DFT results

At the PBE level, O4TiW (space group #65) shows a heat of formation of -2.40 eV per atom.

At the PBE+U level, K2NiO6Se2 (space group #166) shows a cell volume per atom of 15.3 Å³ per atom.